Simulation summary

Calculations on a Si dangling bond (backed by three O) with As in place of the Si near the interface of SiO2 on Si(001) (within non-crystalline SiO₂, 3.1 Å from interface no. 1) with HSE06 hybrid DFT (remark: one site in one model; shallow levels aren't counted) yield a stable charge across the gap of Si of 0.00 e. Calculations on a Si dangling bond (backed by two N and one O) with added H near the interface of Si4O5N2 on Si(001) (within non-crystalline Si₄O₅N₂, 1.9 Å from interface no. 1) with r2SCAN meta-GGA (remark: one site in one model; shallow levels aren't counted; a lower structure may be missing) yield a stable charge across the gap of Si of 0.00 e. With TASK, we obtain for Si on Hf's site near the interface of HfO2 on Si(001) (bottom Si(001)/a-HfO₂ interface #2, 4.1 Å into the a-HfO₂, site bonded to 7 O) (remark: one site in one model; shallow levels aren't counted) a stable charge across the gap of Si of 0.00 e. Calculations on a vacant O site near the interface of the HfO₂/SiO₂ stack on the (001) face of Si (1.6 Å into the amorphous SiO2 from interface 2, the first interface of SiO2 with HfO2, at a site bonded to 2 Si) with HSE06 hybrid DFT (remark: one site in one model; shallow levels aren't counted) yield a stable charge across the gap of Si of 0.00 e.